Calculated properties

r²SCAN run on Al at the Σ7 (111) twist grain boundary in fcc Cu, substituted for Cu, areal solute concentration 0.86 atoms/nm² (remark: the solute changed the boundary's structure) finished: smallest distance between an aluminum atom and any copper atom = 2.48 Å, Bader-analysis charge state of the aluminum solute (negative = electrons gained) = 1.71 e, GB expansion along the plane normal, referenced to the clean GB = 0.01 Å